| Formula | System | Method | Remark | NQCC C_Q for ¹⁷O [MHz] |
|---|---|---|---|---|
| a-InGaZnO4 at a low density of 5.24 g/cm³ | O atom (bonded to 3 In and 1 Zn; 3.21 Å from the defect) at an O vacancy holding two H (charge +2; as one H on metal and a hydroxyl; the missing O was bonded to 2 In and 1 Ga; nearest metals Ga at 1.8 Å, In at 2.3 Å, In at 2.4 Å, Ga at 3.2 Å and In at 3.4 Å) | HSE06 on r2SCAN geometries | such values missed their lab check; a learned potential made the glass; the sign means little, as η is near 1 | -2.58 |